[r2SCAN meta-GGA] molybdenum (Mo) [Im-3m], Ta_Mo-C_i pair, separated by 2.22 Å, 4 host atoms adjacent to both, 5 Mo around C, 108-site supercell: shortest C-Mo interatomic distance = 1.95 Å